Calculated properties

crystal & system & theory & remark & share of the named motion in the band [%] \\
\hline
α-cristobalite SiO2(101) with 4.9 single silanols per nm² & band of the rock of CH3 bonded to N (mixed with the bend of NH bonded to Hf and N; the lower in wavenumber of 2 such; one mode per cell) at the reacting site after the step O-HfCl3* + Me2NNH2 → O-HfCl2(NHNMe2)* + HCl (earlier: HfCl4 binds at O-H and loses Cl as HCl), 1.6 nm² cell & r2SCAN+rVV10 & the product may have lower forms & 66 \\